Task: estimate the PBE0-D3(BJ) result for gaseous InMe2(OtBu).
Answer: dipole moment 1.99 D, HOMO energy -6.96 eV, theoretical HOMO-LUMO gap 6.18 eV, zero-point energy 514.4 kJ/mol, standard entropy at 298 K 480 J/(mol K) and harmonic wavenumber of the strongest infrared band 1231 cm-1

Q: What does ωB97M-V without VV10//ωB97X-D3(BJ) give for gaseous RhMeF (name: fluoro(methyl)rhodium)?
A: The dipole moment is 4.02 D.

Q: What does ωB97M-V without VV10//ωB97X-D3(BJ) give for gaseous ZrCl4(NCMe) (name: (acetonitrile)tetrachlorozirconium)?
A: The dipole moment is 8.92 D.

Q: What does PBE0-D3(BJ) give for gaseous Mn(Me-amd)2 (Me-amd: N,N'-dimethylacetamidinato)?
A: The dipole moment is 0.01 D, the HOMO energy is -5.26 eV, the theoretical HOMO-LUMO gap is 4.85 eV, the zero-point energy is 685.8 kJ/mol, the standard entropy at 298 K is 592 J/(mol K) and the harmonic wavenumber of the strongest infrared band is 1589 cm-1.

Q: What does ωB97M-V without VV10//ωB97X-D3(BJ) give for gaseous MgH (name: magnesium monohydride)?
A: The dipole moment is 1.55 D.

Q: What does rev-vdW-DF2 give for gaseous C12H28O4Si (SMILES CC(C)O[Si](OC(C)C)(OC(C)C)OC(C)C) (from the crystal with space group I41/a, 2 formula units per primitive cell)?
A: The dipole moment is 0.00 D, the lowest harmonic wavenumber is 20 cm-1 and the mean Si-O bond length is 1.640 Å.

Task: estimate the scalar-relativistic r²SCAN result for an isolated pair of neutral Te and Ba atoms (lowest electronic state found, positive if the Ba end is positive).
Answer: dipole moment (0.35 Å apart) 1.15 D, dipole moment (0.4 Å apart) 0.73 D, dipole moment (0.45 Å apart) 0.84 D, dipole moment (0.5 Å apart) -0.20 D, dipole moment (0.6 Å apart) 1.16 D and dipole moment (0.7 Å apart) -0.17 D

Task: estimate the scalar-relativistic r²SCAN result for an isolated pair of neutral Kr and Mo atoms (lowest electronic state found, positive if the Mo end is positive).
Answer: dipole moment (1.3 Å apart) -0.17 D, dipole moment (1.4 Å apart) 0.30 D, dipole moment (1.5 Å apart) 0.23 D, dipole moment (1.6 Å apart) 0.08 D, dipole moment (1.8 Å apart) -0.35 D and dipole moment (2 Å apart) -0.85 D